| crystal | space group | functional | average volume per atom [Å^3/atom] |
|---|---|---|---|
| CuP2Pd | P-3m1 | PET-OMat-S (machine-learned potential) | 15.0 |